Simulation summary

Within r2SCAN, TaRhGa [P-62m, no. 189] is found to have a modulus of rigidity (G) of 95.1 GPa, an E-modulus of 249 GPa, a ν of 0.31, a ρ_calc of 12.9 g/cc, a bulk modulus of elasticity of 219 GPa and a universal anisotropy of 0.04.

Fe7GaN2 [Fm-3m, no. 225] was studied in r2SCAN + spin-orbit coupling, where its spin-only saturation magnetization μ₀M_s equals 1.86 T.